DFT results

rev-vdW-DF2 gives the band of the Si-O stretch of OH bonded to Si (the higher in wavenumber of 2 such; 3 modes per cell) at the reacting site before the step O-H* + HfCl4 → O-HfCl3* + HCl on α-quartz SiO2(10-10), vicinal silanol density 7.6 nm⁻² (1.3 nm² cell) (remark: such values missed their lab check in r2SCAN+rVV10) an intensity-weighted average harmonic wavenumber of 943 cm⁻¹.